DFT results

B2 ruthenium monosilicide, As_Si defect, sublattice concentration 1/16
functional: SevenNet-0 (machine-learned potential)
energy of substitution: 1.4 eV

InGaAl2Sb4 (space group P1), Sn substituting for Al (site 2 of 2), 1 in 8
functional: MACE-MPA-0 (machine-learned potential)
energy of substitution: 0.6 eV

C15 Mo₂Zr (space group Fd-3m, No. 227), Sc_Zr defect, sublattice concentration 1/8
functional: PET-OMat-S (machine-learned potential)
energy of substitution: 0.4 eV

MoNiP (space group P-62m), Pt substituting for Ni, 1 in 9
functional: r2SCAN
remark: doubtful: it includes the strain energy of another functional's geometry
energy of substitution: 0.8 eV

cubic tin telluride, Ge_Sn defect, sublattice concentration 1/16
functional: PBEsol
remark: doubtful: the cells may differ in a second way, such as a distortion that only some of them made, so their differences needn't come from the stated change
energy of substitution: 0.5 eV

rhombohedral MgSrSe₂ (space group R-3m, No. 166), Rb_Sr defect, biaxial ε∥ = -1.5% in (0001) ({111} in cubic indices), 1/7 substitution
functional: PET-OMat-S+D3(BJ) (machine-learned potential)
energy of substitution: 2.8 eV

monoclinic Ti₈Si₇Ge (space group P2/m, No. 10), As_Si defect (site 5 of 5), sublattice concentration 1/14
functional: PBE
remark: doubtful: it includes the strain energy of another functional's geometry
energy of substitution: 0.1 eV

orthorhombic PtSnSe₄ (space group Imma, No. 74), In_Pt defect, sublattice concentration 1/4
functional: PBE
energy of substitution: 0.4 eV

layered MnLi₂O₃ (space group C2/m, No. 12), F_O defect (site 2 of 2), sublattice concentration 1/18
functional: r2SCAN
energy of substitution: -0.7 eV

InCu7O4 (space group C2/m), F substituting for O (4-fold site), 1 in 12
functional: PBEsol
energy of substitution: -0.4 eV

cubic Al₃Co (space group Pm-3m, No. 221), Ga_Al defect, sublattice concentration 1/24
functional: revPBE
remark: doubtful: it includes the strain energy of another functional's geometry
energy of substitution: 0.4 eV

Co2FeSi (space group Fm-3m), V substituting for Fe, 1 in 8
functional: MACE-MPA-0 (machine-learned potential)
energy of substitution: -0.2 eV